Simulation summary

| Formula | Space group | System | Theory | Remark | Result |
|---|---|---|---|---|---|
| Cu1 Pb1 Sr1 | P63/mmc, No. 194 | - | LDA | - | DOS near EF (about ±0.2 eV) 0.855 states/eV per atom |
| C1 N3 Zr4 | P2/m, No. 10 | - | r²SCAN | - | DOS near EF (about ±0.2 eV) 0.279 states/eV per atom |
| Ge1 Si1 Sn1 | P-3m1, No. 164 | +1.5% (0001) biaxial strain | rSCAN | - | DOS near EF (about ±0.2 eV) 0.031 states/eV per atom |
| CoNiTe2O2 | P4mm | - | LDA+U | - | DOS near EF (about ±0.2 eV) 0.711 states/eV per atom; spin polarisation near the Fermi level -12.53 %; max. atomic spin moment ms 2.202 μ_B |
| Cr1 Mn2 Sn1 | F-43m, No. 216 | - | PBEsol | doubtful | DOS near EF (about ±0.2 eV) 0.715 states/eV per atom; mean Fermi speed 2.049 10⁵ m/s; GH 50.26 GPa; Young's modulus E in the Hill approximation 136.4 GPa; C11 181.2 GPa; C12 148.5 GPa |
| Hf1 Si1 | P63/mmc, No. 194 | - | HSE06 | - | DOS near EF (about ±0.2 eV) 0.120 states/eV per atom |
| Lu1 Pd2 Sb2 Zr1 | P-3m1, No. 164 | lattice fixed to that of LaZrPd2Sb2 | HSE06 | - | DOS near EF (about ±0.2 eV) 0.390 states/eV per atom |
| Fe1 Mn1 Zn4 | P4/mmm, No. 123 | +0.8% uniaxial deformation along [100] | BLYP | - | DOS near EF (about ±0.2 eV) 0.556 states/eV per atom; spin polarisation near the Fermi level -26.38 %; max. atomic spin moment ms 2.863 μ_B |
| Al6 Hf1 Ti1 | P-6m2, No. 187 | - | r²SCAN | - | DOS near EF (about ±0.2 eV) 0.543 states/eV per atom |
| Mo1 Ru3 | Pmm2, No. 25 | - | r²SCAN | - | DOS near EF (about ±0.2 eV) 0.874 states/eV per atom; mean Fermi speed 4.717 10⁵ m/s; direction-averaged Drude plasma frequency 6.840 eV; directionally averaged resistivity–mean free path product 5.953 10⁻¹⁶ Ω m² |
| As1 Ni1 Y1 | P63/mmc, No. 194 | - | WC | - | DOS near EF (about ±0.2 eV) 0.433 states/eV per atom |
| La1 Mo1 O6 Ra2 | Fm-3m, No. 225 | -1% (001) biaxial strain | r2SCAN+SOC | - | DOS near EF (about ±0.2 eV) 0.413 states/eV per atom; strain energy 3.042 meV per atom; average in-plane stress (tensile positive) -3.021 GPa |
| B1 Ni1 Rh2 Sc1 | P4/mmm, No. 123 | (110) in-plane biaxial strain of +3%, no out-of-plane cell relaxation | TM | - | DOS near EF (about ±0.2 eV) 0.075 states/eV per atom; average in-plane stress (tensile positive) 12.06 GPa |
| Co1 Fe2 Ge1 | P4/mmm, No. 123 | lattice fixed to that of Fe2SiGe | PBEsol | - | DOS near EF (about ±0.2 eV) 1.287 states/eV per atom; mean Fermi speed 1.810 10⁵ m/s; spin polarisation near the Fermi level -48.58 %; max. atomic spin moment ms 1.613 μ_B |
| Pr1 Ru1 Si1 | P4/nmm, No. 129 | - | r²SCAN | - | DOS near EF (about ±0.2 eV) 0.660 states/eV per atom |
| C1 Hf1 Sn1 Zr1 | P63mc, No. 186 | - | rVV10 | - | DOS near EF (about ±0.2 eV) 0.413 states/eV per atom |
| Ba1 Cu2 Mg2 | I4/mmm, No. 139 | +1.5% uniaxial deformation along [001], cell otherwise fixed | SG4 | - | DOS near EF (about ±0.2 eV) 0.576 states/eV per atom; strain energy 0.823 meV per atom; σ (uniaxial, tension positive) 0.900 GPa |
| In1 Zn2 | C2/m, No. 12 | - | LDA | - | DOS near EF (about ±0.2 eV) 0.277 states/eV per atom |
| Ge3 Rh1 Sr1 | I4mm, No. 107 | pressurized to 10 GPa | r2SCAN+SOC | - | DOS near EF (about ±0.2 eV) 0.311 states/eV per atom |
| Au3Ga2B | Pmm2 | on the lattice of Ir3Ga2B | LDA | - | DOS near EF (about ±0.2 eV) 0.293 states/eV per atom |
| Ca1 Cu4 Zn2 | I4/mmm, No. 139 | - | N12 | - | DOS near EF (about ±0.2 eV) 0.356 states/eV per atom |
| C1 La3 Sn1 | I4mm, No. 107 | - | LDA | - | DOS near EF (about ±0.2 eV) 0.722 states/eV per atom |
| AlSe | P63/mmc | - | r2SCAN-L | - | DOS near EF (about ±0.2 eV) 0.319 states/eV per atom; mean Fermi speed 7.492 10⁵ m/s |
| Ag1 Cu3 Ni1 | Imm2, No. 44 | +3% (001) biaxial strain | r²SCAN | - | DOS near EF (about ±0.2 eV) 0.407 states/eV per atom |
| PbSiGe2 | Pmm2 | - | PBEsol | - | DOS near EF (about ±0.2 eV) 0.084 states/eV per atom; GH 31.88 GPa; Young's modulus E in the Hill approximation 80.31 GPa; νH 0.259; longitudinal wave speed cL in a polycrystal 4.021 km/s; speed of sound (shear waves, polycrystal) 2.292 km/s |
| YScInAl | P4mm | - | WC | - | DOS near EF (about ±0.2 eV) 0.530 states/eV per atom; mean Fermi speed 3.429 10⁵ m/s |
| Ag1 In3 Ni2 | Cmmm, No. 65 | - | r²SCAN | - | DOS near EF (about ±0.2 eV) 0.482 states/eV per atom; direction-averaged Drude plasma frequency 5.563 eV; directionally averaged resistivity–mean free path product 11.65 10⁻¹⁶ Ω m² |
| Al1 La1 Zn3 | I4mm, No. 107 | - | LDA | - | DOS near EF (about ±0.2 eV) 0.417 states/eV per atom |
| C2 N2 Nb3 Zr1 | P3m1, No. 156 | - | HSE12+SOC | - | DOS near EF (about ±0.2 eV) 0.415 states/eV per atom |
| Ag1 Pt2 Ta1 | I4/mmm, No. 139 | - | LAK | - | DOS near EF (about ±0.2 eV) 0.597 states/eV per atom; mean Fermi speed 2.083 10⁵ m/s |
| Nb1 Ru2 Ta2 W1 | Cmmm, No. 65 | -3% uniaxial deformation along [001] | r2SCAN-L | - | DOS near EF (about ±0.2 eV) 0.685 states/eV per atom |
| Ag1 Zn1 | I41/amd, No. 141 | - | LDA | - | DOS near EF (about ±0.2 eV) 0.180 states/eV per atom; mean Fermi speed 12.72 10⁵ m/s |